DFT results

| compound | symmetry | functional | density ρ [g/cm³] | E_compound − E_competing phases [meV/atom] | cohesive energy per atom [eV/atom] | density of states at the Fermi level [per eV per atom] |
|---|---|---|---|---|---|---|
| Mn3Sn | Pm-3m | r2SCAN | 6.94 | -18 | 3.29 | 0.51 |
| Sc4Ni2In3Si | Pmm2 | r2SCAN | 5.88 | 93 | 4.30 | 0.47 |